Formula & Space group & Functional & Bulk modulus [GPa] \\
\hline
CsLaMo2O8 & No. 164 & BEEF-vdW & 16 \\
Hf2Ti3VN6 & No. 164 & PET-MAD-S 1.6 (machine-learned potential) & 249 \\
ordered Mg0.5Cd0.5S0.25Te0.75 & No. 25 & rVV10+SOC & 39 \\
Y2LuCd3 & No. 164 & PET-OMat-S (machine-learned potential) & 56 \\